Compound & Symmetry & Case & Theory & Remark & Result \\
\hline
WCoCu & Imm2 & - & PBEsol & - & lowest optical-branch frequency at the BZ center (negative for an imaginary mode) 136.8 1/cm \\
manganese orthovanadate & P-1, No. 2 & - & PBE0 & - & total magnetic moment per atom 1.2 Bohr magnetons per atom \\
Pb4Hg3S6Se & R3m & at 1 GPa & PBEsol & without LO-TO splitting & maximum zone-center phonon frequency (no LO-TO splitting) 278 1/cm \\
BaHfBi2 & R-3m & - & MS-PBEl & - & mean atomic volume 34 Å3/atom \\
Sc2ZrN3 & Immm, No. 71 & -1% axial strain in the [010] direction & r2SCAN & - & lowest optical-branch frequency at the BZ center (negative for an imaginary mode) 212.1 1/cm \\
Pb2Hg4Se3S3 & P1 & +3% biaxial strain in the (001) plane & PET-OMAD-S (machine-learned potential) & - & E(ε) − E(0) 1.617 meV atom⁻¹; average of the two in-plane principal stresses (tension taken as positive) 0.264 GPa \\
SbSe2S3F & P1, No. 1 & - & evGW0@r2SCAN & - & calculated smallest direct gap 1.979 eV \\
In6AlAs6Bi & R3m, No. 160 & - & PBEsol & - & C44 21.15 GPa; VRH Poisson's ratio 0.297; polycrystalline longitudinal sound velocity 3.903 km s⁻¹; transverse elastic wave velocity in the polycrystal 2.098 km s⁻¹; Debye temperature (elastic) 227.9 K \\
Fr3OI & P63/mmc, No. 194 & - & r2SCAN+D3(BJ)-ATM & - & average high-frequency dielectric constant 3.501; direction-averaged n(0) 1.871 \\
CoMn & Pm-3m, No. 221 & - & MEAM (force field) & - & mean atomic volume 11 Å3/atom \\
TiSi2C3 & P63mc & - & SOGGA11 & - & effective mass of electrons 1.79 m_0 \\
Al2PTaO8 & Cmmm & - & r2SCAN+D3(BJ) & - & hole effective mass (harmonic mean over directions) 1.841 m_0 \\
Hf3Zn2Ga & P-3m1, No. 164 & - & LDA & - & D(E) averaged from about 0.2 eV below to about 0.2 eV above E_F 0.675 states/eV per atom \\
rocksalt scandium monoselenide & - & +1.5% (110) biaxial strain & LDA & - & D(E) averaged from about 0.2 eV below to about 0.2 eV above E_F 0.574 states/eV per atom; average electron speed at the Fermi level 6.776 10⁵ m/s; E(ε) − E(0) 4.705 meV atom⁻¹; average of the two in-plane principal stresses (tension taken as positive) 2.532 GPa \\
Zr2NiP & Amm2 & - & HSE06 & - & lowest optical-branch frequency at the BZ center (negative for an imaginary mode) 159.3 1/cm \\
YCu4Ga & Cmmm, No. 65 & - & PBEsol & - & lowest optical-branch frequency at the BZ center (negative for an imaginary mode) 92.60 1/cm; λ 0.340; conduction-electron mean free path at 300 K 8.954 nm \\